First-principles data

AlF/Mo(321) adsorption system by detailed balance with unit sticking on r2SCAN+rVV10//rev-vdW-DF2 (remark: the same calculation in rev-vdW-DF2 missed its lab check on binding energies) -> desorption rate constant at 200 °C, log10(k/s⁻¹) -21.9, desorption rate constant at 300 °C, log10(k/s⁻¹) -15.4, desorption rate constant at 400 °C, log10(k/s⁻¹) -10.9
Si substituting for Cu at the coincidence interface of Al-terminated θ-CuAl2(001) with TiN(001), one solute atom per 0.72 nm², matched at 1:4 surface cells, rotated by 0°, TiN strained by 0.3% and 0.3% by DFT (PBEsol) (remark: the same calculation in r2SCAN missed its lab check; an idealized interface, with no sites tried inside the TiN) -> Rice-Wang strengthening energy per solute atom (positive = strengthening, negative = embrittling), solute remaining on the CuAl2 surface -0.34 eV